Simulation summary

gaseous HfEt(NMe2), name: (dimethylamido)(ethyl)hafnium / CCSD(T)//ωB97X-D3(BJ) (remark: not checked against measurements; the spin-orbit correction may lower a closed shell slightly too much) / vertical ionization potential 6.39 eV / IP_ad (cation rearranges during geometry optimization) 6.05 eV
gaseous ZnCl(OSiH3), name: chloro(siloxo)zinc / PBE0-D3(BJ)//ωB97X-D3(BJ) (remark: not checked against measurements) / vertical ionization potential 10.50 eV / adiabatic ionization energy 10.16 eV / VEA 0.30 eV / adiabatic EA 1.07 eV / anion vertical electron detachment energy (VEDE) 2.52 eV
gaseous V(SH)3, name: tris(sulfanyl)vanadium / B2GP-PLYP-D3(BJ)//ωB97X-D3(BJ) (remark: not checked against measurements) / vertical ionization potential 9.04 eV / VEA 1.86 eV / adiabatic EA 2.37 eV / anion vertical electron detachment energy (VEDE) 2.73 eV
gaseous SF5Cl, name: chloropentafluorosulfur / r2SCAN-D4//ωB97X-D3(BJ) (remark: not checked against measurements) / vertical ionization potential 12.37 eV / VEA 0.85 eV / anion vertical electron detachment energy (VEDE) 4.22 eV
gaseous W(NMe2), name: (dimethylamido)tungsten / CCSD(T)//ωB97X-D3(BJ) (remark: not checked against measurements) / vertical ionization potential 6.50 eV / adiabatic ionization energy 6.48 eV / VEA 0.20 eV / adiabatic EA 0.41 eV / anion vertical electron detachment energy (VEDE) 0.59 eV
gaseous PtCl(CO), name: carbonylchloroplatinum / ωB97M-V//ωB97X-D3(BJ) (remark: not checked against measurements) / vertical ionization potential 10.25 eV / adiabatic ionization energy 9.90 eV
gaseous FeI(CO)2, name: dicarbonyliodoiron / CCSD(T)//ωB97X-D3(BJ) (remark: not checked against measurements) / vertical ionization potential 7.99 eV / adiabatic ionization energy 7.70 eV / adiabatic EA 2.33 eV
gaseous SiMe3(CH2Ph), name: (benzyl)trimethylsilane / ωB97M-V//ωB97X-D3(BJ) (remark: not checked against measurements) / vertical ionization potential 8.34 eV / adiabatic ionization energy 7.92 eV
gaseous AlH2(NMe3), name: dihydrido(trimethylamine)aluminium / r2SCAN-D4//ωB97X-D3(BJ) (remark: not checked against measurements) / vertical ionization potential 6.28 eV / adiabatic ionization energy 5.38 eV / adiabatic EA 0.13 eV / anion vertical electron detachment energy (VEDE) 0.50 eV
gaseous Ni(OH)(Me-amd), name: (N,N'-dimethylacetamidinato)(hydroxo)nickel / PBE0-D3(BJ)//ωB97X-D3(BJ) (remark: not checked against measurements) / vertical ionization potential 7.60 eV
gaseous TiMeF3, name: trifluoro(methyl)titanium / r2SCAN-D4//ωB97X-D3(BJ) (remark: not checked against measurements) / vertical ionization potential 10.91 eV / adiabatic ionization energy 10.02 eV / VEA 0.31 eV / adiabatic EA 0.86 eV / anion vertical electron detachment energy (VEDE) 1.52 eV
gaseous Hf(NH2)3(NMe2), name: triamido(dimethylamido)hafnium / PBE0-D3(BJ)//ωB97X-D3(BJ) (remark: not checked against measurements) / vertical ionization potential 7.79 eV / adiabatic ionization energy 7.02 eV
gaseous B(CH2tBu)Cl2, name: dichloro(neopentyl)borane / B2GP-PLYP-D3(BJ)//ωB97X-D3(BJ) / vertical ionization potential 10.61 eV / adiabatic ionization energy 9.81 eV
gaseous SiH(NSi2H6), name: (disilylamido)hydridosilicon / r2SCAN-D4//ωB97X-D3(BJ) (remark: not checked against measurements) / vertical ionization potential 8.48 eV / adiabatic ionization energy 7.90 eV / VEA 0.73 eV / adiabatic EA 1.05 eV / anion vertical electron detachment energy (VEDE) 1.31 eV
gaseous Si(NMe2)3(NEtMe), name: tris(dimethylamino)(ethylmethylamino)silane / ωB97M-V//ωB97X-D3(BJ) (remark: not checked against measurements) / vertical ionization potential 7.76 eV / adiabatic ionization energy 7.26 eV
gaseous GaCl(OH2), name: aquachlorogallium / CCSD(T)//ωB97X-D3(BJ) (remark: not checked against measurements) / vertical ionization potential 9.44 eV / adiabatic ionization energy 8.67 eV / electron affinity (adiabatic, anion in loosely held pieces) 0.33 eV / VDE (fragmented anion, loosely held together) 0.76 eV
gaseous SnHMe2, name: hydridodimethyltin / ωB97M-V//ωB97X-D3(BJ) (remark: not checked against measurements) / vertical ionization potential 7.51 eV / adiabatic ionization energy 6.65 eV / VEA 0.95 eV / adiabatic EA 1.60 eV / anion vertical electron detachment energy (VEDE) 2.01 eV
gaseous Hf(OEt)2, name: diethoxohafnium / CCSD(T)//ωB97X-D3(BJ) (remark: not checked against measurements) / vertical ionization potential 6.56 eV / adiabatic ionization energy 6.25 eV / adiabatic EA 0.11 eV / anion vertical electron detachment energy (VEDE) 0.33 eV
gaseous BHF, name: fluorohydridoboron / ωB97M-V//ωB97X-D3(BJ) (remark: not checked against measurements) / vertical ionization potential 9.07 eV / VEA 0.05 eV / adiabatic EA 0.38 eV / anion vertical electron detachment energy (VEDE) 0.69 eV
gaseous GeMe(NH2), name: amido(methyl)germanium / ωB97M-V//ωB97X-D3(BJ) (remark: not checked against measurements) / vertical ionization potential 8.54 eV / adiabatic ionization energy 8.16 eV
gaseous Cr(CO)3, name: tricarbonylchromium / PBE0-D3(BJ)//ωB97X-D3(BJ) (remark: a ground state's spin is unsure) / vertical ionization potential 6.78 eV / adiabatic ionization energy 6.19 eV
gaseous ZnMe(NC4H8), name: methyl(pyrrolidino)zinc / B2GP-PLYP-D3(BJ)//ωB97X-D3(BJ) (remark: not checked against measurements) / vertical ionization potential 7.46 eV / adiabatic ionization energy 7.06 eV
gaseous Zn(CH2SiMe3)Cl, name: chloro(trimethylsilylmethyl)zinc / r2SCAN-D4//ωB97X-D3(BJ) (remark: this method's mean absolute error is over its lab check's limit) / vertical ionization potential 9.46 eV
gaseous CF2I, name: difluoroiodomethyl radical / r2SCAN-D4//ωB97X-D3(BJ) (remark: not checked against measurements) / vertical ionization potential 9.20 eV / VEA 0.77 eV / adiabatic EA 2.30 eV / anion vertical electron detachment energy (VEDE) 3.27 eV